[LDA] lanthanum manganese germanide LaMnGe (P4/nmm), -2% uniaxial deformation along [001]: net moment = 0.46 μB/atom
[GGA-PBEsol] intermetallic ScNbMnFe (P42/mmc): net moment = 0.10 μB/atom
[GGA-PBEsol] CaMnO2 (P4/mmm), spins parallel: net moment = 0.81 μB/atom
[HSE06] magnesium chromium vanadium telluride MgCr3VTe8 (R3m): net moment = 0.74 μB/atom
[GGA-PBEsol] Rh5Fe (P4/mmm), at 15 GPa (remark: not the ground state): net moment = 0.33 μB/atom
[r²SCAN] barium chromium sulfide BaCrS2 (P4/nmm), ε_biax = +1.5% in the (001) plane: net moment = 1.00 μB/atom
[GGA-PBEsol] intermetallic NiCu (Pm-3m): net moment = 0.10 μB/atom
[OFR2] chromium carbide CrC2 (P6/mmm) (remark: not the ground state): net moment = 0.75 μB/atom
[r²SCAN+SOC] hafnium manganese antimonide HfMn2Sb2 (I4/mmm): net moment = 1.42 μB/atom
[MS-PBEl] intermetallic Co3CuAl4 (Pmmm): net moment = 0.27 μB/atom
[GGA-PBEsol] hafnium chromium nitride HfCr2N (Immm) (remark: doubtful): net moment = 0.10 μB/atom
[BLYP] cobalt platinum germanide CoPt4Ge3 (I4/mmm): net moment = 0.00 μB/atom
[LDA] intermetallic NbRu2CoAl2 (Pmma): net moment = 0.00 μB/atom
[r²SCAN] intermetallic Ni6RhCo (P4/mmm): net moment = 0.92 μB/atom
[HISS] intermetallic Co3Pt4Cu5 (P3m1), -1.5% uniaxial deformation along [11-20]: net moment = 0.50 μB/atom
[r²SCAN] indium manganese nickel selenide InMn4NiSe8 (F-43m) (remark: doubtful): net moment = 1.07 μB/atom
[r²SCAN+rVV10] Mn2CoPt2Ni (P4mm) (remark: not the ground state): net moment = 1.92 μB/atom
[r²SCAN] nickel gallium germanide Ni9GaGe2 (P4/mmm): net moment = 0.12 μB/atom
[GGA-PBEsol] vanadium tin oxide V2SnO6 (P-31m), ferromagnetic configuration: net moment = 0.19 μB/atom
[GGA-PBEsol] BaMn2NP (Cmcm) (remark: not the ground state): net moment = 0.50 μB/atom
[rVV10] intermetallic NbRu2Al6 (Fmmm): net moment = 0.08 μB/atom
[rev-vdW-DF2] cobalt gallium sulfide Co2Ga2S5 (P63/mmc): net moment = 0.17 μB/atom
[MGGAC] intermetallic W6CoMn2Ni3 (P4mm): net moment = 0.55 μB/atom
[GGA-PBEsol] Co2AuCu2In (P3m1), at 4 GPa: net moment = 0.34 μB/atom
[SOGGA] titanium chromium niobium oxide TiCr2NbO8 (C222), using the TiV2NbO8 cell parameters: net moment = 0.42 μB/atom
[r²SCAN] intermetallic Ti3Au5 (P4/mmm), +1.5% shear deformation between [001] and [100]: net moment = 0.30 μB/atom
[GGA-PBEsol] Ba2MnZnO2SeS (P3m1), spins alternating (0001) planes: net moment = 0.00 μB/atom
[r²SCAN] Co4PtRh3 (R3m), at 2.5 GPa: net moment = 1.25 μB/atom
[v2-sregTM] intermetallic RuFeCoGa (P42/mmc): net moment = 1.07 μB/atom
[rev-vdW-DF2] sodium manganese arsenide NaMnAs (P4/nmm) (remark: not the ground state): net moment = 0.54 μB/atom
[r²SCAN] Y2CoWO6 (R-3) (remark: doubtful: the run may have ended in a false, metastable or unconverged electronic or spin state): net moment = 0.11 μB/atom
[OFR2] intermetallic ZrMn2Pd9 (P4/mmm), under uniaxial strain of +2.4% in the [100] direction, other dimensions fixed: net moment = 0.72 μB/atom